Simulation summary

| Crystal | Symmetry | System | Theory | Remark | Result |
|---|---|---|---|---|---|
| Ti7VN8 | Fm-3m | at 600 K | r2SCAN | metallic, and in good metals electrons carry most of the heat; the lattice part leaves out scattering by electrons, so may be too high | lattice heat conductivity 22 W/(m K); isotopically pure lattice thermal conductivity 23 W/(m K); phonon thermal conductivity for a grain size of 100 nm 11 W/(m K); lattice thermal diffusivity (D_lat) 5.4 mm²/s; volumetric heat capacity at constant volume 4.04 MJ/(m³ K); anharmonic phonon linewidth as a percentage of phonon frequency (weighted by heat capacity) 3.0 |
| AgInTe2 | Pna21 | holes | HSE06+SOC | - | maximum S²σ/τ at 300 K 4.6 ×10¹⁰ W/(m K² s); maximum S²σ/τ at 600 K 13 ×10¹⁰ W/(m K² s); maximum S²σ/τ at 900 K 22 ×10¹⁰ W/(m K² s) |